{"compound": "pristine (-111) facet of m-HfO2", "system": "surface O atom (bonded to 2 Hf, and to C of the adsorbate; level with the adsorbate-free surface's top heavy atom) beside intact adsorbed dicobalt hexacarbonyl tert-butylacetylene, at a coverage of 0.76/nm²", "method": "r2SCAN ΔSCF on r2SCAN+rVV10 geometries", "remark": "its lab check passed, but had no case like this; at best metastable, as a reacted form is lower", "binding energy E_b of the oxygen 1s level with respect to the vacuum level of the surface without adsorbates (calibrated to one measured line) [eV]": 536.69, "binding energy offset of the oxygen 1s photoemission peak from the substrate's own peak [eV]": 1.21, "initial-state component of the O 1s binding energy shift with respect to the substrate line [eV]": 0.75, "ΔBE_final(O 1s) vs. substrate peak [eV]": 0.46}
{"compound": "SiO2(101) (α-cristobalite, single SiOH: 4.9 nm⁻²)", "system": "surface O atom (bonded to H and Si, and to Hf of the adsorbate; level with the adsorbate-free surface's top heavy atom) beside the adsorbed product of the step O-Hf(NEt2)3* + H → O-Hf(NEt2)2* + HNEt2 (earlier: Hf(NEt2)4 binds at O-H and loses NEt2 as HNEt2), at a coverage of 0.61/nm²", "method": "HSE06 ΔSCF on r2SCAN+rVV10 geometries", "remark": "its lab check passed, but had no case like this; the product may have lower forms", "binding energy E_b of the oxygen 1s level with respect to the vacuum level of the surface without adsorbates (calibrated to one measured line) [eV]": 538.84, "binding energy offset of the oxygen 1s photoemission peak from the substrate's own peak [eV]": 0.89}